- Ag2HgGeTe4 (I-4), Cd substituting for Ag (site 1 of 2), 1 in 8: PBEsol energy of substitution -0.3 eV